r²SCAN predicts that rhombohedral GaInCo4Nb2 (R-3m, #166) has an enthalpy of formation of -0.23 eV atom⁻¹.
GGA-PBEsol predicts that cubic HgPt4Tm (F-43m, #216) has an enthalpy of formation of -0.74 eV atom⁻¹.